Crystal & Space group & Method & Incompressibility [GPa] \\
\hline
Co2PtPd & P4/nmm, #129 & EAM (force field) & 203 \\
BeAg2SnTe3S & P1, #1 & PET-OMat-S (machine-learned potential) & 44 \\
Hf2Cu2Ga & P4/mbm, #127 & MACE-MPA-0 (machine-learned potential) & 114 \\
Ta5Pt & C2/m, #12 & EAM (force field) & 190 \\